Y3Zn2Ga [C2/m] was studied in r2SCAN+SOC, where its calculated bandgap equals 0.00 eV.